Simulation summary

Q: What does r2SCAN give for La₈Ge₅Te in I4̄, #82?
A: The single-crystal elastic constant C11 is 92.5 GPa, the single-crystal elastic constant C12 is 24.6 GPa, the single-crystal elastic constant C13 is 30.5 GPa, the single-crystal elastic constant C33 is 97.7 GPa, the single-crystal elastic constant C44 is 24.6 GPa and the single-crystal elastic constant C66 is 21.9 GPa.

Q: What does r2SCAN+rVV10 give for BaZrP₂ in R3̄m, #166?
A: The single-crystal elastic constant C11 is 129 GPa, the single-crystal elastic constant C12 is 36.8 GPa, the single-crystal elastic constant C13 is 53.6 GPa, the single-crystal elastic constant C33 is 157 GPa, the single-crystal elastic constant C44 is 62.9 GPa and the single-crystal elastic constant C14 is 23.8 GPa.